{"compound": "Mg2Y3", "space_group": "P4/mmm, #123", "system": "at 6 GPa", "method": "optPBE-vdW", "density of states within about 0.2 eV of the Fermi level [states/eV per atom]": 1.182}
{"compound": "Sr4AuAg3", "space_group": "Pmm2", "system": "on the lattice of Sr4AuZn3", "method": "PBEsol", "density of states within about 0.2 eV of the Fermi level [states/eV per atom]": 0.581, "shear modulus (Hill average) [GPa]": 16.50, "Young's modulus (Hill average) [GPa]": 42.97, "Poisson's ratio (Hill average)": 0.302, "longitudinal speed of sound in a polycrystal [km/s]": 3.087, "transverse speed of sound in a polycrystal [km/s]": 1.643}
{"compound": "Mn7Pb", "space_group": "Fm-3m, #225", "system": "at the lattice parameters of Mn7Ge", "method": "TM", "density of states within about 0.2 eV of the Fermi level [states/eV per atom]": 1.048, "spin polarisation near the Fermi level [%]": -34.24, "largest spin moment on one atom [μB]": 3.486}
{"compound": "CoIr4Zn", "space_group": "P4/mmm, #123", "system": "at the lattice parameters of CoPt4Zn", "method": "HSE06", "density of states within about 0.2 eV of the Fermi level [states/eV per atom]": 0.518, "spin polarisation near the Fermi level [%]": -0.63, "largest spin moment on one atom [μB]": 2.256}